RPA@r2SCAN run on OsRuFe2P8 (C2/m) finished: energy relative to the composition-weighted average of RuFeP4 and OsFeP4 in their P2/m forms = -1.870 meV atom⁻¹